Simulation summary

mBEEF predicts that the (11-20) surface of rhombohedral InSnSb (space group R3m, No. 160) (6.3 Å slab) has a work function of 4.18 eV.